Calculated properties

Ge(100)-(2×1):H with one H per dimer atom, etch step (*Ge)2GeI2 → the surface without it + GeI2(g) (GeI2 leaving; once the site has reacted with 1 HI), simulation box with 1.28 nm² in-plane area by HSE06-D3(BJ)//r2SCAN+rVV10 (remark: not checked against measurements) => reaction energy (to the adsorbed products, before desorption) 1.73 eV
bare α-quartz SiO2(0001), closed by siloxane bridges, reaction AlMe3 → AlMe2* + Me* (dissociative adsorption), 1.44 nm² cell by RPBE//r2SCAN+rVV10 (remark: not checked against measurements; another bond may react more easily; may be largely strain) => reaction energy (from the separated reactants to the product) 3.07 eV
cyclo[C(CH₃)(SiH)CHCHCHCH]* splitting into cyclo[C(CH₃)(Si)CHCHCHCH]* and H* on Si-terminated HfSi(210) (lattice axes b < c < a) by RPBE//rev-vdW-DF2 (remark: not checked against measurements) => reaction energy (each species adsorbed separately) 0.34 eV
Cl-covered Si(001)-2×1, reaction BH3(g) + Cl* → BH2* + HCl(g) (exchange with a surface group; the two bonds swap partners) at a surface Ge atom next to Ge, 2.36 nm² cell by HSE06-D3(BJ)//r2SCAN+rVV10 (remark: not checked against measurements) => reaction energy (from the separated reactants to the separated products) 0.39 eV
CH₃C(O)₂CHC(CH₃)O(ad) → acac(ad) + O(ad) on rhodium (100), acac: acetylacetonate by r2SCAN+rVV10//rev-vdW-DF2 (remark: not checked against measurements) => reaction energy (each species adsorbed separately) -0.58 eV
the reaction SiH2I2* → SiH2I* + I* on Si-terminated CoSi2(111) precovered with 5.4 Co per nm², 1.12 nm² cell by optB88-vdW//rev-vdW-DF2 (remark: not checked against measurements; an adsorbed state may be short-lived; it may split as it lands) => reaction energy (each species adsorbed separately) -1.22 eV
dissociation of adsorbed CH₃CHCH₂ into adsorbed CH₂CHCH₂ and H on Ir(100) by r2SCAN+rVV10//rev-vdW-DF2 (remark: not checked against measurements) => reaction energy (each species adsorbed separately) -0.67 eV
Si₄₀O₄₀N₁₈C₁₀H₁₄ model of amorphous SiOCN with 11 at.% hydrogen, reaction Si-O + CH3OH → Si-OCH3 + H-O of one molecule with one Si-O bond, attack at the Si of one SiO2C2 unit, 1.64 Å bond taken as typical, leaving O shared by 2 Si with a bridging angle of 120° by r2SCAN+rVV10 (remark: this method missed its lab check on reaction energies; the glass is a bond-switching model; other bonds change too; the attacked bond doesn't fully break) => reaction energy (from the free gas and the empty glass, negative if favourable) 1.44 eV
the reaction Al(CH3CH(CH2)CH3)3* → Al(CH3CH(CH2)CH3)2* + CH3CH(CH2)CH3* on Al/Cu-terminated η2-CuAl(001) (axes b < c < a) by RPBE//rev-vdW-DF2 (remark: this method puts whole depositions too far uphill; a pose with a barely broken bond is lower) => reaction energy (each species adsorbed separately) -0.46 eV
reaction Cu(dmap)* → Cu(CH3N(CH2)CH2CH(CH3)O)* + H* on Al/Cu-terminated θ-CuAl2(101), dmap: 1-dimethylamino-2-propoxide by rev-vdW-DF2 (remark: this method puts whole depositions too far uphill; the surface itself rearranges) => reaction energy (each species adsorbed separately) 0.27 eV
cleavage of hydrogen from surface-bound H₂O, with OH and H both staying adsorbed, on Ni₂Al₃(101̄1) terminated by aluminum by RPBE//rev-vdW-DF2 (remark: not checked against measurements) => reaction energy (each species adsorbed separately) -1.47 eV
reaction Al(C2H5)(Cp)* → Al(C2H5)* + (Cp)* on Al-terminated D023-ZrAl3(110) by optB88-vdW//rev-vdW-DF2 (remark: this method puts whole depositions too far uphill) => reaction energy (each species adsorbed separately) -0.25 eV